First-principles data

gas-phase reaction Pb(OiPr)4 → Pb(OH)(OiPr)3 + propene | PBE0-D3(BJ) (remark: not checked against measurements) | reaction enthalpy at 298 K: 77.4 kJ mol⁻¹ | ΔS(298 K, 1 bar) for the reaction: 209 J/(mol K)